First-principles data

Q: What does DFT-PBEsol give for GaAgCaSb2 (#156) (-1% biaxial strain in the (0001) plane)?
A: The lattice strain perpendicular to the (0001) planes is 0.877 %.

Q: What does DFT-PBEsol give for Al4In3P3As4 (#160) (-1.6% biaxial strain in the (0001) plane)?
A: The lattice strain perpendicular to the (0001) planes is 0.937 %.